crystal & case & method & remark & result \\
\hline
O segregant at the Σ11 (113)[1-10] STGB in fcc Rh & one solute atom per 0.84 nm² & r²SCAN & this method missed its lab check & segregation energy at the most stable site, relative to an interstitial site in bulk Rh (negative = favorable segregation) -0.64 eV \\
first transition state (TS1) in the aqueous reaction of H2O with Si(OH)$_3$-SnH$_3$ (SiGeSn model cluster, Si-Sn bond cleavage) & 3 further explicit waters, in pure water, associative path; at this point: Si-O forms & ωB97M-V/SMD//B3LYP-D4 & - & Wiberg index of the scissile Si–Sn bond to the leaving group 0.88; net atomic charge of the silicon centre from intrinsic atomic orbitals 1.47 e; intrinsic atomic orbital (IAO) charge of the departing tin 0.41 e; WBI(Si–O, forming) 0.23 \\